First-principles data

## Ta2MoSeS5 (Cm)
r2SCAN+rVV10 results
logarithmic volume derivative of the magnetic moment: 2.41
B: 38.3 GPa

## TmCo4B4 (P42/nmc)
r2SCAN meta-GGA results
remark: 4f moments left out
logarithmic volume derivative of the magnetic moment: 2.56
B: 241 GPa

## PrDyYb2S6 (P21/m)
r2SCAN+rVV10 results
remark: 4f moments left out
logarithmic volume derivative of the magnetic moment: -0.20
B: 76.7 GPa

## Cr5Rh6As (Immm)
r2SCAN meta-GGA results
logarithmic volume derivative of the magnetic moment: 1.07
B: 193 GPa

## NaV6O11 (Cmc21)
r2SCAN+U results
logarithmic volume derivative of the magnetic moment: 0.26
B: 174 GPa

## Mn6CoIr (Amm2)
r2SCAN meta-GGA results
logarithmic volume derivative of the magnetic moment: 0.70
B: 119 GPa

## CaFe2Si2 (I4/mmm)
r2SCAN meta-GGA results
logarithmic volume derivative of the magnetic moment: 1.33
B: 93.3 GPa

## Gd (R-3m)
r2SCAN meta-GGA results
logarithmic volume derivative of the magnetic moment: 0.06
B: 38.0 GPa
observed: Gd (P63/mmc): bulk modulus 38.3 GPa (measurement temperature between 1 and 300 K)

## Sc4ZnIn3 (P4/mmm)
r2SCAN meta-GGA results
logarithmic volume derivative of the magnetic moment: 0.63
B: 74.4 GPa

## Sr2MgSbO6 (Fm-3m)
r2SCAN meta-GGA results
logarithmic volume derivative of the magnetic moment: 0.21
B: 131 GPa

## Zr3Fe2Cu (P4/mmm)
r2SCAN meta-GGA results
logarithmic volume derivative of the magnetic moment: 3.18
B: 110 GPa

## YMgCo2Ni2 (Imm2)
r2SCAN meta-GGA results
logarithmic volume derivative of the magnetic moment: 0.98
B: 120 GPa

## GdRu2B2 (Fddd)
r2SCAN meta-GGA results
logarithmic volume derivative of the magnetic moment: 0.08
B: 188 GPa

## CeRu2CP (Cmcm)
r2SCAN meta-GGA results
logarithmic volume derivative of the magnetic moment: 2.20
B: 186 GPa

## Ti6FeSi2 (P-62m)
r2SCAN meta-GGA results
logarithmic volume derivative of the magnetic moment: 7.62
B: 145 GPa

## CrTi2Se4 (C2/m)
r2SCAN meta-GGA results
logarithmic volume derivative of the magnetic moment: 0.28
B: 65.8 GPa